{"formula": "α-lead monoxide", "case": "+3% uniaxial strain along [001], other dimensions held", "xc": "DD-PBE0", "calculated band gap [eV]": 2.15, "measured": "unstrained PbO (α-PbO litharge, tetragonal, P4/nmm): band gap = 1.92 eV"}
{"formula": "Mg₂Sn₃S₃Se₂", "sg": "R3̄m", "xc": "M08-HX", "calculated band gap [eV]": 2.11}
{"formula": "Cr₂AlB", "sg": "P6₃/mmc", "case": "-0.8% uniaxial strain along [11-20]", "xc": "HSE06", "calculated band gap [eV]": 0.00}
{"formula": "AlAsSiSe", "sg": "P3m1", "case": "+2% uniaxial strain along [11-20]", "xc": "HSE06+D3", "calculated band gap [eV]": 1.53}